When GaInAl₂O₆ (space group R3) (under uniaxial strain of +1.6% in the [11-20] direction) is calculated with DFT-PBE, the average electron effective mass is 0.31 m₀.